r2SCAN predicts that Zr3C2 in Fddd, No. 70 has an energy of formation of -0.9 eV per atom.
r2SCAN predicts that Mn2CoSi in I4/mmm has an elastic constant (C11) of 314 GPa, an elastic constant (C12) of 92.2 GPa, an elastic constant (C13) of 115 GPa, an elastic constant (C33) of 215 GPa, an elastic constant (C44) of 137 GPa and an elastic constant (C66) of 88.8 GPa.
r2SCAN gives SrSc(BO3)2 in R-3, No. 148 a quadrupole coupling size (Sc) of 4.60 MHz, a highest NQR line (Sc) of 0.986 MHz, a field gradient Vzz (B) of 2.72 ×10²¹ V/m², a field gradient's asymmetry (B) of 0.00, a quadrupole coupling size (B) of 2.67 MHz and a highest NQR line (B) of 1.33 MHz.
r2SCAN predicts that Bi6O5F8 in P1, No. 1 has an energy above hull of 44 meV/atom, a cohesive energy of 3.89 eV/atom, a density of 8.71 g/cm³ and a formation energy with spin-orbit coupling of -1.888 eV/atom.
r²SCAN+U gives Rb2CeCoO4 in I-4, No. 82 a distance to the next conduction band of its spin of 0.00 eV, a hole mass of 7.0 m_e, a hole density of states mass of 5.2 m_e, an effective density of valence states at 300 K of 3e+20 per cm³ and a distance to the next valence band of its spin of 0.11 eV.
r2SCAN gives BiZnO3 in P-1, No. 2 a hole mass (at 18° from [1−10]) of 1.6 m_e, a hole mass (at 20° from [110]) of 2.2 m_e and a hole mass (at 8° from [10−1]) of 4.5 m_e.
r2SCAN predicts that MgPtAu2 in I-4m2, No. 119 has a bulk modulus of 152 GPa.
r2SCAN gives the 119Sn Mössbauer spectrum of BaAl2Sn2 in Pnma a mean isomer shift against CaSnO3 or SnO2 of 1.85 mm/s.
r2SCAN gives ordered Mg2.5Zn0.5Au2 in P4/mmm, No. 123 a states at the Fermi level of 0.26 per eV per atom.
HSE06 predicts that NH4PO3 in P212121 has a computed band gap of 7.4 eV.
r2SCAN gives Y3As2Se in Immm, No. 71 a resistivity times mean free path along worst axis of 27.0 ×10⁻¹⁶ Ω m².
r2SCAN predicts that Rb4Mg3H10 in I4/mmm, No. 139 has a nearest neighbours (Mg–H) of 1.98 Å and a nearest neighbours (Rb–H) of 2.90 Å.
r²SCAN+rVV10 gives TlEuS2 in R-3m a bulk over shear modulus of 1.97, a longitudinal sound speed of 3.38 km/s, a transverse sound speed of 1.86 km/s, a mean sound speed of 2.07 km/s, a Debye temperature of 207 K and a minimum lattice thermal conductivity of 0.44 W/(m K).
r2SCAN gives LaGaIrO6 in P-31c, No. 163 an electron mass (in the ab plane) of 1.9 m_e and an electron mass (along c) of 7.0 m_e.
r²SCAN+rVV10 gives Cs2CeS2Br2 in I4/mmm, No. 139 a nearest neighbours (Ce–S) of 2.66 Å, a nearest neighbours (Ce–Br) of 2.93 Å and a nearest neighbours (Cs–Br) of 3.63 Å.
r2SCAN gives La7Pt2Ge2 in Imm2, No. 44 a plasma frequency of 1.54 eV, a rms Fermi velocity of 1.88 ×10⁵ m/s, a resistivity times mean free path of 42.9 ×10⁻¹⁶ Ω m², a lowest plasma frequency of 1.26 eV, a highest plasma frequency of 1.85 eV and a resistivity times mean free path along best axis of 33.0 ×10⁻¹⁶ Ω m².
r2SCAN gives Zr6Ge2Si in P-62m, No. 189 a wavelength (dip in reflectance) of 440 nm and a reflectance (dip in reflectance) of 37 %.
r2SCAN gives Ca2Ir4ZnP3 in P-4m2 a bulk modulus of 174 GPa.
HSE06 gives C13H14FNO2S2Si in P-1, No. 2 a computed band gap of 3.8 eV.
r2SCAN gives Ca2PtSn in P21/m, No. 11 a mean Bader charge (Ca) of 1.38 e, a mean Bader charge (Pt) of -1.76 e and a mean Bader charge (Sn) of -1.00 e.
HSE06 predicts that C10H13NO3 in P-1, No. 2 has a computed band gap of 3.4 eV.
r2SCAN predicts that SrAu6Zn6 in Immm, No. 71 has an interband ε2 (3 eV) of 6.7 and an interband ε2 (5 eV) of 4.7.
r2SCAN gives Ag4InSb in F-43m a states at the Fermi level per eV per atom of its element (Ag 4d) of 0.038, a states at the Fermi level per eV per atom of its element (In 5s) of 0.15, a states at the Fermi level per eV per atom of its element (In 5p) of 0.29, a states at the Fermi level per eV per atom of its element (Sb 5s) of 0.070 and a states at the Fermi level per eV per atom of its element (Sb 5p) of 0.55.
r2SCAN gives ZrCu6Zn6 in Immm, No. 71 a volume of 13 Å³ per atom.
HSE06 gives PbInCl3 in R-3, No. 148 a computed least direct gap of 3.26 eV, a computed band gap with spin-orbit coupling of 2.61 eV and a computed least direct gap with spin-orbit coupling of 2.84 eV.
r²SCAN+U+rVV10 predicts that TlMnScBr6 in P-31c, No. 163 has a sizes of spin moments (with spin-orbit coupling, Mn) of 4.55 μB.
r2SCAN predicts that ScNb2Al4 in I4/mmm, No. 139 has a resistivity times mean free path along worst axis of 20.0 ×10⁻¹⁶ Ω m².
r²SCAN+U gives KCaPuCl6 in P-31c a sizes of spin moments (with spin-orbit coupling, Pu) of 4.56 μB and a net spin moment (with spin-orbit coupling) of 4.86 μB per formula unit.
r2SCAN gives PdCuGa4 in I4/mcm, No. 140 a quadrupole coupling size (Cu) of 24.1 MHz, a highest NQR line (Cu) of 12.1 MHz, a field gradient Vzz (Ga) of -3.48 ×10²¹ V/m², a field gradient's asymmetry (Ga) of 0.40, a quadrupole coupling size (Ga) of 14.4 MHz and a highest NQR line (Ga) of 7.39 MHz.
r2SCAN gives ScCoSb in P-62m, No. 189 a log moment slope with log volume of 1.76 and a hydrostatic bulk modulus of 103 GPa.
r²SCAN+rVV10 predicts that C8H24Cl4N2Pd in P42/mnm, No. 136 has an electron density of states mass of 4.1 m_e, an effective density of conduction states at 300 K of 2e+20 per cm³, a distance to the next conduction band of 0.00 eV, a hole density of states mass of 31 m_e, an effective density of valence states at 300 K of 4.4e+21 per cm³ and a distance to the next valence band of 0.00 eV.
r2SCAN predicts that LaNiAu2 in Cmcm, No. 63 has a volume of 20 Å³ per atom.